Simulation summary

Task: estimate the DFT-LDA result for LaYCu2O4 [P2/m] (remark: doubtful: the cell and its end members may not have kept one structure).
Answer: enthalpy of mixing ΔH_mix from the R-3m end members LaCuO2 and YCuO2 16.00 meV/atom